First-principles data

r2SCAN ΔSCF gives an O atom (of a hydroxyl; neighbours In at 2.22 Å (which has 6 O), In at 2.24 Å (3 O), Zn at 2.24 Å (5 O); H at 0.967 Å; 0.97 Å from the defect) at interstitial H (charge -1; as a hydroxyl; nearest metals Zn at 2.5 Å, In at 2.5 Å, In at 2.7 Å, Zn at 2.7 Å and Zn at 2.8 Å) in InGaZnO4 quenched into the amorphous state at 270 K ps⁻¹ (remark: a learned potential made the glass; the structure isn't a minimum in HSE06; it may ionize in a larger cell; metals trap two of the electrons, and in HSE06 such forms are almost never as stable as charge +1; includes a lasting rearrangement of the glass; without the cell's charged background, about 0.2 eV higher per unit of positive charge) an O 1s binding energy relative to the average for oxygen in the defect-free film of 1.06 eV.